Within r2SCAN+SOC, Sc3Au2AlZn3 [Cm] (remark: doubtful: the cell and its end members may not have kept one structure) is found to have an E_mix (ref. Sc3Au2Zn4 and Sc3Au2Al4, both C2/m) of -12.59 meV per atom.